Li8CdTl3 (space group Cm) by r²SCAN -> reflectivity for light of wavelength 450 nm 44 %, reflectivity for light of wavelength 550 nm 53 %, reflectivity for light of wavelength 633 nm 64 %, reflectivity for light of wavelength 650 nm 65 %
cubic PdAuZnGa (space group F-43m) by r²SCAN -> reflectivity for light of wavelength 450 nm 44 %, reflectivity for light of wavelength 550 nm 39 %, reflectivity for light of wavelength 633 nm 76 %, reflectivity for light of wavelength 650 nm 82 %
rhombohedral Mg8Au6Al (space group R-3) by r²SCAN -> reflectivity for light of wavelength 450 nm 64 %, reflectivity for light of wavelength 550 nm 66 %, reflectivity for light of wavelength 633 nm 64 %, reflectivity for light of wavelength 650 nm 64 %
hexagonal Hf5CuSb3 (space group P6_3/mcm) by r²SCAN -> reflectivity for light of wavelength 450 nm 45 %, reflectivity for light of wavelength 550 nm 51 %, reflectivity for light of wavelength 633 nm 51 %, reflectivity for light of wavelength 650 nm 51 %